compound	case	functional	remark	initial-state chemical shift of the O 1s binding energy from its mean in the defect-free film [eV]	O 1s binding energy shift in the initial-state approximation, relative to the same atom without the defect [eV]
amorphous In-Ga oxide (In:Ga = 2:1)	O atom (bonded to 2 In and 1 Ga; 2.90 Å from the defect) at interstitial H (charge +1; as a hydroxyl; nearest metals Ga at 2.3 Å, In at 2.4 Å, Ga at 2.6 Å, In at 3.0 Å and In at 3.4 Å)	r2SCAN	not checked against measurements; a learned potential made the glass; without the cell's charged background, about 0.2 eV higher per unit of positive charge; with the core hole its sign may differ	-0.15	0.03
amorphous indium gallium zinc oxide with an atomic ratio of In:Ga:Zn = 2:1:2	O atom (bonded to 2 In, 1 Ga and 1 Zn; 3.23 Å from the defect) at interstitial H (charge +1; as a hydroxyl; nearest metals Zn at 2.5 Å, Zn at 2.6 Å, In at 2.8 Å, In at 2.8 Å and In at 3.2 Å)	r2SCAN	not checked against measurements; a learned potential made the glass; includes a lasting rearrangement of the glass; without the cell's charged background, about 0.2 eV higher per unit of positive charge; with the core hole its sign may differ	0.05	0.03
amorphous ternary oxide containing gallium and zinc in a mole ratio of 2 to 1	O atom (bonded to 2 Ga and 2 Zn; 2.81 Å from the defect) at an O vacancy holding one H (charge -1; as H on metal; the missing O was bonded to 2 Ga and 1 Zn; nearest metals Ga at 1.7 Å, Zn at 2.0 Å, Ga at 2.5 Å, Zn at 3.0 Å and Ga at 3.1 Å)	r2SCAN	not checked against measurements; a learned potential made the glass; metals trap two of the electrons; without the cell's charged background, about 0.2 eV higher per unit of positive charge; with the core hole its sign may differ	-0.03	-0.01
amorphous In-Ga-Zn oxide (In:Ga:Zn = 5:1:6)	O atom (bonded to 1 In and 3 Zn; 3.20 Å from the defect) at interstitial H (charge +1; as a hydroxyl; nearest metals Zn at 2.4 Å, In at 2.5 Å, In at 2.6 Å, In at 2.7 Å and In at 3.0 Å)	r2SCAN	not checked against measurements; a learned potential made the glass; the structure isn't a minimum in HSE06; without the cell's charged background, about 0.2 eV higher per unit of positive charge; with the core hole its sign may differ	-0.08	0.17